- amorphous In-Ga oxide (In:Ga = 2:1), O atom (bonded to 4 In; 2.94 Å from the defect) at an O vacancy holding two H (charge 0; as two H on metals; the missing O was bonded to 4 In; nearest metals In at 2.1 Å, In at 2.2 Å, In at 2.6 Å, In at 2.6 Å and In at 3.5 Å): HSE06 on r2SCAN geometries (remark: such values missed their lab check; a learned potential made the glass) ¹⁷O NMR quadrupolar coupling parameter C_Q -1.58 MHz
- CH3C(CH2)(CH3)N on Si-terminated tetragonal MoSi2(112) with 16.9 preadsorbed Si atoms/nm², 1.24 nm² surface supercell: rev-vdW-DF2 (remark: this method missed its lab check on clean surfaces; the surface itself rearranges; the layer rearranges into a lower form than its reference) formation energy (gas-phase references: CH4, NH3, H2) 1.50 eV, shift in adsorption energy vs. the clean surface (positive if weaker) -0.32 eV
- isolated neutral As–Sn atom pair, lowest state found, head-on (180° c.m. scattering), c.m. energies: scalar-relativistic LDA (remark: not checked against measurements) r_min(E = 1 eV) 1.807 Å, r_min(E = 3 eV) 1.739 Å, r_min(E = 10 eV) 1.592 Å, r_min(E = 30 eV) 1.386 Å, r_min(E = 100 eV) 1.124 Å, r_min(E = 300 eV) 0.896 Å
- Ta-decorated Σ11 (113)[1-10] STGB of FCC Cu, substitutional (Cu replaced), solute loading 1.18 atoms per nm²: r2SCAN + Landauer transport (remark: this method missed its lab check on pure metals' clean boundaries; may not be converged) ΔRA relative to the clean boundary 0.292 fΩ m², specific resistance 0.357 fΩ m², ⟨R⟩, average electron reflection probability 28.8 %, area-normalized Landauer conductance 0.8076 ×10¹⁵ S/m²
- gas-phase reaction Si(NHMe)(OMe)3 → SiH(OMe)3 + HN=CH2: ωB97M-V//PBE0-D3(BJ) (remark: not checked against measurements) enthalpy change of the reaction at 298 K 182.3 kJ mol⁻¹, Gibbs free energy of reaction at 298 K and 1 bar 133 kJ mol⁻¹, Gibbs free energy of reaction at 500 K and 1 bar 99 kJ mol⁻¹, Gibbs free energy of reaction at 700 K and 1 bar 66 kJ mol⁻¹
- the gas-phase dissociative ionization e⁻ + GaHFCl → GaFCl⁺ + H + 2 e⁻: ωB97M-V//ωB97X-D3(BJ) (remark: not checked against measurements) thermodynamic threshold (T = 0 K) 11.95 eV
- interstitial H in non-crystalline Ga-Zn oxide of metal ratio Ga:Zn = 2:1, 168-atom model no. 4, E_F = E_CBM, chemical potential from ½H2: HISS (remark: a learned potential made the glass; the activation energy is too high, to judge by measurements) combined formation (lowest) and long-range migration energy, E_f + E_b, in the +1 charge state 1.40 eV
- alpha-Al2O3 (space group R-3c, rhombohedral), nearest-neighbor C_O–v_O pair, charge +1, spin 1/2, about C1 symmetry, nucleus: O with 4 Al at 1.87 to 1.98 Å, 2.82 Å from the atom with the most spin: hybrid DFT (HSE06) ¹⁷O isotropic hyperfine coupling constant -9.68 MHz, uniaxial hyperfine constant b of the oxygen-17 nucleus (A∥ = a + 2b) -2.95 MHz, ¹⁷O quadrupolar coupling constant C_Q 1.89 MHz, EFG asymmetry (V_xx − V_yy)/V_zz 0.86, N↑ − N↓ in the atom's Voronoi cell 0.017 electrons, s contribution to the site's PAW-sphere spin magnetisation 0.001 electrons
- wurtzite AlN with Mg on 8.33% of the cation sites and Ge on 8.33% of the cation sites, stress-free, one quasi-random Al40Mg4Ge4N48 cell, single domain: DFT (r2SCAN) (remark: not checked against measurements) e33 1.41 C/m², e31 -0.56 C/m², e15 -0.31 C/m², effective piezoelectric stress coefficient e31,f of a clamped film -0.96 C/m²
- Zr4Al3 (space group P6/mmm, hexagonal), vacancy-mediated Zr self-diffusion jump, initial site Zr 2e, final site Zr 2d, hop distance 3.4 Å, fractional (Δx, Δy, Δz) = (0.33, 0.67, 0.24): r2SCAN + a wind-force scattering model (remark: this method missed its lab check; the calculated sign isn't robust; its sign is often wrong in transition metals) electron-wind parameter K = ρZ_wind for I ∥ jump vector, counted negative when the wind drives the atom along the electron flow 38 μΩ-cm, K (Z_wind × ρ, electron wind), j ⊥ c, negative in the direction of electron flow -24 μΩ-cm
- Si, nearest-neighbor C_Si–H_i pair, spin state with total moment 1 μB for defect charge 0 and 0 μB for defect charge -1: DD-r2SCAN (remark: from an extrapolated curve; such barriers missed their lab check, and real ones can be far lower) classical hole-capture energy barrier from the crossing of the configuration-coordinate curves, initial charge -1 1.46 eV
- freestanding (111)-oriented ZrO2 thin film 8 cation layers thick, cut from the ferroelectric orthorhombic Pca2_1 phase, polar along c, F⁻ addition (positive face) paired with O-to-F exchange (negative face), 1 of each per cell, in-plane area 46 Å²: r2SCAN+rVV10 (remark: not checked against measurements) mean bond length of oxygen with 4 cation neighbours on the positively polarised face 2.20 Å, average q_Bader of O bound to 4 cations (P+ face) -1.35 e
- sinoite (Si2N2O), point defect Zn_Si, charge-state-specific ground-state geometry: hybrid DFT (HSE06) (remark: not checked against measurements) shift of the defect formation energy on -1.5% hydrostatic volume change, q = -2, Fermi level pinned at the valence band maximum 191 meV, shift of the defect formation energy on +1.5% hydrostatic volume change, q = -2, Fermi level pinned at the valence band maximum -195 meV, change in defect formation energy at -2% biaxial strain in the (001) plane for charge state -2, with the Fermi level at the VBM 442 meV, change in defect formation energy at +2% biaxial strain in the (001) plane for charge state -2, with the Fermi level at the VBM -488 meV, ΔE_f (q = -2, E_F = E_VBM) at -1% strain under uniaxial stress along [100] 114 meV, ΔE_f (q = -2, E_F = E_VBM) at +1% strain under uniaxial stress along [100] -130 meV
- isolated neutral Mg–Ga atom pair, lowest electronic state identified: scalar-relativistic r2SCAN energy gap between the two lowest electronic configurations found at 0.25 Å 0.91 eV, energy gap between the two lowest electronic configurations found at 0.45 Å 0.08 eV, energy gap between the two lowest electronic configurations found at 0.7 Å 0.26 eV, energy gap between the two lowest electronic configurations found at 0.8 Å 0.40 eV, energy gap between the two lowest electronic configurations found at 0.9 Å 0.74 eV, energy gap between the two lowest electronic configurations found at 1 Å 0.98 eV
- hexagonal close-packed Ti, Ti-vacancy-assisted migration of Ti-site Ge, path: the lowest for long-range travel within one plane: RPBE (remark: a rival form or path lies close; the same calculation in PBEsol missed its lab check) lowest eigenvalue of the saddle-point elastic dipole tensor relative to the orientation-averaged ground state (positive for lattice expansion) -1.3 eV, intermediate principal value of the saddle-point elastic dipole tensor relative to the orientation-averaged ground state (positive = expansive) -0.5 eV, maximum eigenvalue of the elastic dipole difference P_saddle − ⟨P_gs⟩, with ⟨ ⟩ the average over orientations (positive = expansive) 8.3 eV
- AlN (space group P63mc), ordered alloy with B on 1 of 8 Al sites, wurtzite structure, neutral Al7BN8 cell of symmetry P3m1, in shear on (10-10) along [-12-10], other stresses relaxed: RPBE (remark: not checked against measurements; the pure host may fail in another way; the functionals may not fail in the same way; earlier instabilities weren't tested) solute-induced relative change in the ideal shear strength (ISS) of the host -24.2 %